Calculated properties

When the Zn-Zn pair (Zn_Al–Zn_Al) in alpha-Al2O3 in R-3c (lowest-energy configuration for each charge state) is calculated with HSEsol (remark: the supercell may bias an open shell's anisotropy; not checked against measurements), the strain derivative of the formation energy in charge state 0 under tensile biaxial strain in the (001) plane is -229 meV/%, the dE_f/dε for uniaxial stress ∥ [100] (ε > 0 in tension, q = 0, min. over orientations) is -91 meV/% and the maximum ∂E_form/∂ε over orientations, uniaxial tension along [100] with lateral relaxation, charge state 0 is -75 meV/%.